[r2SCAN] SnSi3 (space group C2/m): length of lattice vector a = 15.11 Å, unit cell dimension b = 3.974 Å, lattice parameter c = 6.999 Å
[r²SCAN+rVV10] NaMoF6(001) (space group Fm-3m, No. 225), 12.6-Å-thick slab: net magnetic moment μ = 0.12 μB per atom
[PBEsol] CaY5Ru4(101) (space group P4/mmm, No. 123), 10.0-Å-thick slab: surface energy per unit area = 1.70 J m-2
[HSE06] CuV2O6 (copper metavanadate) (space group P-1, No. 2), (110) surface, 6.4-Å-thick slab: calculated band-gap energy = 3.51 eV
[r²SCAN+D3(BJ)-ATM] SrIn2P2 (space group R-3m, No. 166): calculated minimum direct energy gap = 0.714 eV
[MACE-MPA-0 (machine-learned potential)] TiMoGe4 (space group C2/m), neutral Ge vacancy (next to 5 Ge, 3 Mo and 2 Ti), 36-atom cell, from the pure elements: formation energy = 1.05 eV
[DD-RSH-CAM] Zr2N2ClI (space group Pmm2, No. 25): calculated band-gap energy = 2.76 eV
[r2SCAN] KTaO3 (potassium tantalate) (space group Cmmm, No. 65), neutral O vacancy (V_{O}) (site 2 of 3), 40-atom host supercell, chemical potentials taken from the elemental phases: formation energy = 6.50 eV